First-principles data

- reaction Zr(MeCp)2(CH3)* → Zr(MeCp)2* + CH3* on Al-terminated D023-ZrAl3(110): r²SCAN+rVV10//rev-vdW-DF2 (remark: the same calculation in rev-vdW-DF2 missed its lab check) intrinsic activation energy of the surface step, from the adsorbed reactant 0.72 eV
- SiCl₄* ⟶ SiCl₃* + Cl* on a 7.9 nm⁻² Cl-precovered, Si-terminated TaSi₂(10-12) surface, periodic surface cell of 1.53 square nanometres: r²SCAN+rVV10//rev-vdW-DF2 (remark: the same calculation in rev-vdW-DF2 missed its lab check on clean surfaces' barriers; the surface itself rearranges; the layer rearranges into a lower form than its reference; the layer has a lower arrangement that the search missed; the barrier may be too high, as the path starts above the reactants' lowest state; counts from the reactant's rearranged layer; the top may be too high, as its layer is in a higher form than the reactant's; may include a further rebuilding of the surface; DFT didn't follow the whole path) intrinsic activation energy of the surface step, from the adsorbed reactant 2.50 eV